{"formula": "SiN(CH3)2 on the Si-terminated C49-TiSi2(021) surface (a < c < b)", "xc": "rev-vdW-DF2", "adsorbate net charge from Bader charge analysis [e]": -0.05, "ΔΦ upon adsorption (1 adsorbate per 1.36 nm²) [eV]": -0.62, "highest harmonic vibrational frequency of the adsorbate [1/cm]": 3001}
{"formula": "OH adsorbed on hydroxylated monoclinic HfO2(-111), with 2.3 terminal OH and 2.3 bridging OH per nm²", "case": "0.76 intact molecules per nm²", "xc": "r2SCAN+rVV10", "Q_Bader(adsorbate), net [e]": -0.71, "VL shift upon adsorption [eV]": -0.25, "absolute value of the Hirshfeld magnetic moment on the adsorbate [Bohr magnetons]": 0.00}
{"formula": "SnCl4/a-Al2O3 with 7.2 surface OH groups per nm²", "case": "0.90 intact molecules per nm²", "xc": "r2SCAN+rVV10", "remark": "one small patch, and a learned potential made the glass; the surface is metastable, as it has a lower form", "Q_Bader(adsorbate), net [e]": -0.16, "VL shift upon adsorption [eV]": 1.05}
{"formula": "MoOCl2* on O-precovered Mo(110), 6.2 O nm⁻²", "case": "lateral cell area: 1.12 nm²", "xc": "rev-vdW-DF2", "remark": "the layer rearranges into a higher form than its reference, and a lower one may exist; an adsorbed state may be short-lived", "adsorbate net charge from Bader charge analysis [e]": -1.35, "Δφ on adsorption [eV]": -0.07, "highest harmonic vibrational frequency of the adsorbate [1/cm]": 575}
{"formula": "CH2F2 adsorbed on bare CoSi2(111), ending in a Si-Co-Si trilayer", "case": "coverage 0.91 per nm², intact", "xc": "r2SCAN+rVV10", "Q_Bader(adsorbate), net [e]": -0.04, "ΔΦ [eV]": -0.29}
{"formula": "cyclic CH2CH2CH2CH2CH2CH adsorbed on the Ir(211) surface", "xc": "rev-vdW-DF2", "adsorbate net charge from Bader charge analysis [e]": -0.07, "ΔΦ upon adsorption (1 adsorbate per 1.09 nm²) [eV]": -0.68, "highest harmonic vibrational frequency of the adsorbate [1/cm]": 2971}
{"formula": "(CH3)3CNH/t-MoSi2(112) (Si-terminated)", "xc": "rev-vdW-DF2", "adsorbate net charge from Bader charge analysis [e]": -0.74, "ΔΦ upon adsorption (1 adsorbate per 1.24 nm²) [eV]": -0.41, "highest harmonic vibrational frequency of the adsorbate [1/cm]": 3429}
{"formula": "atomic O on the mixed Al/Ni-terminated NiAl(110) surface", "xc": "rev-vdW-DF2", "adsorbate net charge from Bader charge analysis [e]": -1.53, "ΔΦ upon adsorption (1 adsorbate per 0.94 nm²) [eV]": 0.07, "highest harmonic vibrational frequency of the adsorbate [1/cm]": 509}